First-principles data

Calculations on ScRhIrGa (space group Pmmm, #47) with r2SCAN yield a CIE L* of 77, an a* (CIELAB colour) of -3, a b* coordinate in CIELAB colour space of 0.00 and a C*ab of 3.
With r2SCAN, we obtain for LaPt9In2 (space group R-3m, #166) an enthalpy of formation of -0.6 eV/atom.
Calculations on Ti2CrMnIr2Al2 (space group P-4m2, #115) with r2SCAN yield an enthalpy of formation of -0.8 eV/atom.
With r2SCAN, we obtain for CrPt9Sn2 (space group P4/mmm, #123) a local magnetic moment on Cr of 3.19 μB.
Calculations on Mg4CdSe5 (space group P3m1) with r2SCAN+rVV10 yield a Cd 4d orbital occupancy per atom of 10, a cadmium 4d band centre (filled states only, valence band top at zero) of -7.68 eV, a Se 4p orbital occupancy per atom of 5.4 and a selenium 4p band centre (filled states only, valence band top at zero) of -1.93 eV.
With r2SCAN+rVV10, we obtain for Rb2GeBr2F4 (space group I4/mmm) an average Bader charge of Rb of 0.89 e, an average Bader charge of Ge of 2.48 e, an average Bader charge of Br of -0.60 e and an average Bader charge of F of -0.76 e.
With r2SCAN, we obtain for Pd5AgAs (space group P4/mmm) a mean atoms-in-molecules (AIM) basin volume for Pd of 16.5 Å3, a mean atoms-in-molecules (AIM) basin volume for Ag of 15.5 Å3 and a mean atoms-in-molecules (AIM) basin volume for As of 13.7 Å3.
Calculations on Ba6PdAs2N (space group P2_1/c, #14) with r2SCAN+rVV10 yield a net spin moment of 0.1 Bohr magnetons per atom.
Calculations on RuAl5 (space group P-62m, #189) with r2SCAN yield a real part of the dielectric function at 633 nm of 21 and an imaginary part of the relative permittivity at 633 nm of 40.
Calculations on RbPdRhF6 (space group Imma, #74) with r2SCAN yield a mean atoms-in-molecules (AIM) basin volume for Rb of 30.4 Å3, a mean atoms-in-molecules (AIM) basin volume for Pd of 15.0 Å3, a mean atoms-in-molecules (AIM) basin volume for Rh of 12.2 Å3 and a mean atoms-in-molecules (AIM) basin volume for F of 14.7 Å3.
With r2SCAN, we obtain for Sc3CoSn (space group P6_3/mmc, #194) a largest on-site spin moment (sphere-integrated) of 0.25 μB, a splitting between spin-up and spin-down bands averaged over the top 1 eV of filled states of 0.030 eV, an average spin splitting within 1 eV above the conduction band minimum of 0.019 eV, a maximum current spin polarization of 0.0 % and a min E(other magnetic orders) − min E(altermagnetic orders) of 3.7 meV per magnetic atom.
With r2SCAN+U, we obtain for NaBiCu2O4 (space group P4/nmm) a closest Cu–O contact distance of 1.95 angstrom, a closest Bi–O contact distance of 2.17 angstrom and a closest Na–O contact distance of 2.28 angstrom.
Calculations on CuIn2Se3I (space group Cm, #8) with r2SCAN+rVV10 yield an enthalpy of formation of -0.6 eV/atom.
With r2SCAN, we obtain for Zr2Fe2Ir2GaAl (space group P-4m2) an average Bader charge of Zr of 1.57 e, an average Bader charge of Fe of -0.18 e, an average Bader charge of Ir of -2.28 e, an average Bader charge of Ga of 0.11 e and an average Bader charge of Al of 1.69 e.
With r2SCAN, we obtain for VPdSi (space group Pnma, #62) an absolute value of the nuclear quadrupole coupling constant of palladium of 20.4 MHz, a highest nuclear quadrupole resonance frequency of palladium of 6.04 MHz, a Si-site Vzz of 1.30 ×10²¹ V/m² and a ηQ(Si) of 0.36.
With r2SCAN+rVV10 shifted to the HSE06 gap, we obtain for β-glycine (C2H5O2N) an absorption threshold for vertical transitions at α = 1 μm⁻¹ of 7.13 eV, a theoretical E_onset − Eg of 0.13 eV, an absorption threshold for vertical transitions at α = 10 μm⁻¹ of 7.67 eV, a direct contribution to the absorption coefficient at 589 nm of 0.00 per μm and an ideal solar cell efficiency η (thickness L = 0.5 μm, direct absorption) of 0.0 %.